First-principles data

When rocksalt calcium monosulfide is calculated with revPBE+D3, the zone-center TO phonon frequency is 241 cm^-1. In the lab, CaS (Fm-3m) shows a zone-centre TO phonon of 229 cm⁻¹.
When BaMnO3 [P63mc] is calculated with r2SCAN+rVV10 (remark: the highest polar mode's), the zone-center TO phonon frequency is 617 cm^-1.
We ran vdW-DF2 on lithium fluoride (LiF) and found that its zone-center TO phonon frequency is 266 cm^-1. Measurements on LiF (Fm-3m) find a zone-centre TO phonon of 303 cm⁻¹.
We ran DFT (PBEsol) on gurimite (barium orthovanadate) (remark: the highest polar mode's) and found that its zone-center TO phonon frequency is 860 cm^-1.
We ran rev-vdW-DF2 on rocksalt strontium monosulfide [#225] and found that its zone-center TO phonon frequency is 186 cm^-1. In experiments on SrS (Fm-3m), the zone-centre TO phonon is 194 cm⁻¹ (NaCl type).
When γ-copper monoiodide is calculated with r2SCANh, the zone-center TO phonon frequency is 128 cm^-1. Experimentally, it has a zone-centre TO phonon of 133 cm⁻¹ (zincblende, 40 K).
When NaCl-type ytterbium(II) sulfide is calculated with AM05, the zone-center TO phonon frequency is 237 cm^-1. When YbS (Fm-3m) is measured, the zone-centre TO phonon is 195 cm⁻¹ (300 K).
When titanium trisulphide (TiS3) [#11] is calculated with PBE0 (remark: the highest polar mode's), the zone-center TO phonon frequency is 592 cm^-1.
We ran SCAN on gamma-copper monobromide [#216] and found that its zone-center TO phonon frequency is 126 cm^-1. As measured, it has a zone-centre TO phonon of 135 cm⁻¹ (zincblende, 40 K).
When lithium trivanadate (LiV3O8) [#11] is calculated with HSE06 hybrid DFT (remark: the highest polar mode's), the zone-center TO phonon frequency is 1097 cm^-1.
We ran optB88-vdW on cubic cobaltous oxide [#225] (remark: the mean of the levels into which its lower symmetry splits it) and found that its zone-center TO phonon frequency is 358 cm^-1. As measured, it has a zone-centre TO phonon of 347 cm⁻¹ (rock-salt, neutron scattering).
When indium monoarsenide (InAs) is calculated with LAK, the zone-center TO phonon frequency is 206 cm^-1. Measurements on it find a zone-centre TO phonon of 218.9 cm⁻¹ (zincblende, 4.2 K, infrared reflection or Raman).